Simulation summary

When MnFeSe2 (I-42d) is calculated with HSE06, the calculated bandgap energy is 2.69 eV. We ran r2SCAN on Mn3SiB (Pm-3m) and found that its V/N is 12.9 A^3/atom. When TiV2Pd9 (P-3m1) (double counting: fixed, bands: pbesol, kelvin: 600) is calculated with PBEsol+DMFT at 600 K with a fixed double counting, paramagnetic, the calculated paramagnetic-phase band gap from dynamical mean-field theory is 0.0 eV, the DMFT mass enhancement is 2.50, the DMFT electronic specific heat coefficient per formula unit is 169.7 mJ/(mol K²), the largest dynamically screened local magnetic moment along a single axis in the paramagnetic phase (DMFT) is 1.79 μB and the largest single-axis instantaneous local moment from dynamical mean-field theory is 2.47 μB. We ran PBEsol+DMFT at 600 K with a fixed double counting, paramagnetic on Sr6CoRh3 (P63/mcm) (double counting: fixed, bands: pbesol, kelvin: 600) and found that its calculated paramagnetic-phase band gap from dynamical mean-field theory is 0.0 eV, its DMFT mass enhancement is 2.02, its DMFT electronic specific heat coefficient per formula unit is 79.6 mJ/(mol K²), its largest dynamically screened local magnetic moment along a single axis in the paramagnetic phase (DMFT) is 1.43 μB and its largest single-axis instantaneous local moment from dynamical mean-field theory is 1.77 μB. When U4Co4GaAl (P2/m) is calculated with r2SCAN, the largest site-resolved magnetic moment is 0.70 μB, the saturation magnetization is 0.00 T and the Fermi-level spin polarization magnitude is 0.00 %. We ran r2SCAN on SrCdI4(1 3 0) surface (Cmcm) (remark: perhaps lowered by a distortion) and found that its specific surface energy is 0.15 J/m^2. We ran r2SCAN+rVV10 on Ca3RhBi3 (Pmn21) and found that its net magnetic moment μ is 0.00 μ_B/atom. We ran r2SCAN+rVV10 on Y3SbO7 (Amm2) and found that its net magnetic moment μ is 0.00 μ_B/atom. We ran r2SCAN on Ba3YN3 (P63/mmc) and found that its crystal density is 4.71 g cm⁻³, its signed distance to the hull of all other phases (positive above) is 390 meV/atom, its cohesive energy of the solid is 4.13 eV atom⁻¹ and its DOS(E_F) is 0.45 per eV per atom. We ran r2SCAN on Bi2O3 (Fdd2) and found that its formation energy from the elements is -1.09 eV atom⁻¹. In experiments on Bi2O3 (monoclinic, P21/c), the formation enthalpy is -574 kJ/mol (298 K). When Cr3S4 (I41/amd) is calculated with r2SCAN, the formation energy from the elements is -1.00 eV atom⁻¹. In the lab, Cr3S4 (brezinaite, C2/m) shows a formation enthalpy of -599.2 kJ/mol (298.15 K). We ran r2SCAN+rVV10 on Ce2Co3P2N2 (P4/nmm) and found that its crystal density is 7.59 g cm⁻³, its signed distance to the hull of all other phases (positive above) is 23 meV/atom, its cohesive energy of the solid is 5.64 eV atom⁻¹ and its DOS(E_F) is 0.71 per eV per atom. We ran r2SCAN+rVV10 on SbPS4 (P-1) and found that its crystal density is 3.24 g cm⁻³ and its cohesive energy of the solid is 3.38 eV atom⁻¹. When YScSe3 (Pnma) (no spin) is calculated with r2SCAN+rVV10, the formation energy from the elements is -2.08 eV atom⁻¹. When YZr4O9(1 0 -1) surface (P1) is calculated with r2SCAN (remark: may be polar), the specific surface energy is 0.86 J/m^2. We ran PBEsol+DMFT at 600 K on La3TiO6 (P-1) (double counting: following, bands: pbesol, kelvin: 600) and found that its proportion of the DMFT states at the poorer bandgap edge belonging to one kind of magnetic ion is 57 %. We ran r2SCAN+rVV10 on AuInTe2 (I-42d) and found that its formation energy from the elements is -0.24 eV atom⁻¹. We ran r2SCAN on K2O (P-62m) and found that its net magnetic moment μ is 0.00 μ_B/atom. When Ni2NbO5 (Pbcn) is calculated with HSE06, the calculated minimum direct band gap is 2.68 eV and the crystal density is 5.72 g cm⁻³. We ran r2SCAN on Ba4Mn2TaSbO11F (Cmc21) and found that its shear modulus G is 56 GPa and its E is 145 GPa. When Mn2FeS3(2 1 1) surface (I4/mmm) is calculated with r2SCAN (remark: perhaps lowered by a distortion), the specific surface energy is 0.55 J/m^2. When Hg3Cd2Te5 (P3221) is calculated with r2SCAN+rVV10, the formation energy from the elements is -0.27 eV atom⁻¹. When Mg2ZnO3 (Immm) is calculated with r2SCAN, the formation energy from the elements is -2.50 eV atom⁻¹. When Mn3Al2Si3O12 (Ia-3d) is calculated with the RPA on the spins' coupling (on r2SCAN+U's orbitals) (remark: too small to rank the orders), the RPA energy difference ΔE = E(AFM) − E(FM) is -3 meV per magnetic atom.